Simulation summary

AgZnGaS3 (C2221)
functional: DFT-r2SCAN
magnetization M: 0.00 μB/atom

cadmium orthoborate (Cd3(BO3)2) (P-1, No. 2)
functional: r2SCAN+rVV10
shear elastic modulus: 31 GPa
Young's modulus of elasticity: 85 GPa

MnTe7Se8O32 (P1)
functional: DFT-r2SCAN
shear elastic modulus: 26 GPa
Young's modulus of elasticity: 62 GPa

Ti3Re2Ag(001) surface (P4/mmm, No. 123)
functional: BEEF-vdW, on RPBE's structures
BEEF-vdW oxygen adsorption energy E_ads: -2.52 eV
BEEF-vdW-computed energy of adsorption for OOH: 3.44 eV
difference in adsorption energies (O minus OOH) at the BEEF-vdW level: -5.96 eV

Ba3In2(AsO4)4(010) surface (P21/c, No. 14)
functional: DFT-r2SCAN
ionization potential: 6.59 eV

MnGaAl2(111) surface (I4/mmm, No. 139)
functional: DFT-r2SCAN
work function Φ: 4.24 eV

ReTeSe (F-43m, No. 216)
functional: DFT-r2SCAN
remark: with spin-orbit coupling
energy above the convex hull of competing phases: 57 meV atom⁻¹

NaEuHg6 (P-6m2, No. 187)
functional: DFT-r2SCAN
shear elastic modulus: 10 GPa
Young's modulus of elasticity: 27 GPa